Calculated properties

Within DFT (PBEsol), Hg substituting for In (site 3 of 3) in In3GaS6 [R3] (1 in 9) is found to have a substitution energy of 2.15 eV.

Within SevenNet-0+D3(BJ) (machine-learned potential), a Cd-for-Ga substitution (site 1 of 2) in Ga₂InP₃ [P3m1, #156] (site fraction 1/8) is found to have a substitution energy of 1.04 eV.